{"compound": "the reaction cyclo[CH(O)CHCHCH2CHCH]* → cyclo[CH(O)CHCHCHCHCH]* + H* on Rh(100)", "method": "rev-vdW-DF2", "remark": "this method missed its lab check", "intrinsic activation energy of the surface step, from the adsorbed reactant [eV]": 0.50}
{"compound": "the reaction IrCl(CO)3* → IrCl(CO)2* + CO* on Ir(111) precovered with 15.5 Zn per nm²", "system": "1.03 nm² cell", "method": "rev-vdW-DF2", "remark": "this method missed its lab check on clean surfaces' barriers; it may split as it lands; the barrier may be too high, as the path starts above the reactants' lowest state; the path may rise further; only an estimate, as no saddle converged; further bonds break past the saddle", "intrinsic activation energy of the surface step, from the adsorbed reactant [eV]": 1.35}
{"compound": "reaction Ru(C2H5)Cp(CO)2* → Ru(cyclo[CCHCHCHCH])(C2H5)(CO)2* + H* on Ru(10-15) precovered with 4.1 C2H5 per nm²", "system": "A = 1.69 nm²", "method": "r2SCAN+rVV10//rev-vdW-DF2", "remark": "the same calculation in rev-vdW-DF2 missed its lab check on clean surfaces' barriers; the barrier may be far too high, as the path may not begin at the reactant's lowest pose", "intrinsic activation energy of the surface step, from the adsorbed reactant [eV]": 0.56}
{"compound": "bond-breaking step MoF₅* → MoF₄* + fluorine adatom on molybdenum (110) with a preadsorbed CH₃ density of 7.1 nm⁻²", "system": "A = 1.12 nm²", "method": "optB88-vdW//rev-vdW-DF2", "remark": "the same calculation in rev-vdW-DF2 missed its lab check on clean surfaces' barriers; the layer rearranges into a higher form than its reference, and a lower one may exist; the barrier may be too high, as the path starts above the reactants' lowest state", "intrinsic activation energy of the surface step, from the adsorbed reactant [eV]": 0.51}